MACE-MPA-0 (machine-learned potential) gives AsP3Sb4Sc8 in I4/mmm a G_Hill of 47.36 GPa, a Young's modulus (Voigt–Reuss–Hill average) of 117.1 GPa, a maximum phonon frequency at Γ (simulation cell) of 284.0 cm⁻¹, an energy of mixing ΔE_mix (reference states: Sc2AsSb and Sc2PSb, both in space group P4/mmm) of -1.685 meV/atom, a Poisson's ratio from the Hill-averaged bulk and shear moduli of 0.237 and a longitudinal wave velocity of the polycrystalline aggregate of 5.422 km s⁻¹.

HSEsol predicts that the (010) surface of Ti4Ni2P3 in Amm2 (21.4 Å film) (remark: doubtful: it includes the strain energy of another functional's geometry) has a surface formation energy of 2.49 J m-2.

DFT (r2SCAN) predicts that neutral Si_Zn (next to 8 Sc and 6 Zn) in Sc4SiZn3 in R-3m (32-atom cell, μ_i = μ_i(pure element)) has a formation energy E_f of -0.44 eV.

r2SCAN+D3(BJ) gives neutral Vac_Ga (9-fold site) in Ag6Ga8In in R-3 (30-atom cell, μ_i = μ_i(pure element)) (remark: doubtful) a formation energy E_f of 0.37 eV.